Computed values

According to LAK, α-quartz silicon(IV) oxide (remark: doubtful: it includes the strain energy of another functional's geometry) has an energy difference ΔE with respect to the Ima2 phase of -30.21 meV per atom.